* PaLi$_{3}$Br$_{8}$ [R-3m, #166]: r2SCAN+rVV10 shifted to the HSE06 gap refractive index at 589 nm (across c) 2.03, refractive index at 589 nm (along c) 1.99
* Al$_{9}$Rh$_{3}$Ca$_{2}$ [C2/c, #15]: r2SCAN states at the Fermi level 0.37 per eV per atom
* C$_{11}$H$_{5}$N$_{3}$O$_{4}$ [P-1, #2]: r2SCAN+rVV10 mean Bader basin volume (C) 9.3 Å³, mean Bader basin volume (H) 5.5 Å³, mean Bader basin volume (O) 14.6 Å³, mean Bader basin volume (N) 17.2 Å³
* Ag$_{4}$Te$_{2}$Se [C2/m, #12]: r2SCAN field gradient Vzz (Te) 51.7 ×10²¹ V/m², field gradient's asymmetry (Te) 0.02, field gradient Vzz (Se) -14.6 ×10²¹ V/m², field gradient's asymmetry (Se) 0.04
* AuPd$_{7}$Sb$_{2}$ [I4/mmm, #139]: r2SCAN energy of formation -0.3 eV/atom
* C$_{7}$H$_{14}$CdN$_{2}$O$_{11}$P$_{2}$ [P-1, #2]: r2SCAN+rVV10 mean Bader charge (N) -1.34 e, mean Bader charge (H) 0.48 e, mean Bader charge (Cd) 1.44 e, mean Bader charge (C) 0.36 e, mean Bader charge (P) 3.65 e, mean Bader charge (O) -1.39 e
* GaCaLiP$_{2}$ [C2/m, #12]: r2SCAN with spin–orbit coupling valence spin splitting 0.00 meV, valence spin splitting coefficient α 0.00 eV Å, conduction spin splitting 0.00 meV, conduction spin splitting coefficient α 0.00 eV Å
* CuHf$_{3}$ [Pm-3n, #223]: r2SCAN permittivity at 633 nm (ε1) -9.7, permittivity at 633 nm (ε2) 29
* CoYAs$_{2}$ [P4/nmm, #129]: r2SCAN mean Bader charge (Y) 1.74 e, mean Bader charge (Co) -0.06 e, mean Bader charge (As) -0.84 e
* TaLaSr$_{2}$O$_{6}$ [C2/m, #12]: r2SCAN hole mass (at 4° from the normal to the bc plane) 2.3 m_e, hole mass (at 4° from c) 3.8 m_e, hole mass (along b) 6.7 m_e
* TlSe-type thallium indium sulfide: r2SCAN+rVV10 shear modulus 16.5 GPa, Young's modulus 42.7 GPa, Poisson ratio 0.30, density 6.29 g/cm³, hydrostatic bulk modulus 34.0 GPa, universal anisotropy index 1.1
* BaCaAu2 [P63/mmc]: r2SCAN width of hyperbolic range 0.00 eV, mean interband ε2 from 800 to 2500 nm 27